Computed values

Within RPBE on r2SCAN geometries, the recoil ejection of CuCl from the surface of Cl/Cu(110) at a coverage of 1.4 atoms/nm² (kick along the outward normal to the group CuCl as a whole with ligands that it shared with its neighbours, which has 7 Cu-Cu and 1 Cl-Cu bonds to the surface and whose Cu lies 1.83 Å below the highest atom, 0.72 nm² cell at 0 K) (remark: the same calculation in r2SCAN missed its lab check on differences between elements' cohesive energies) is found to have a ΔE for removal of neutral CuCl to infinity (all atoms frozen) of 2.99 eV.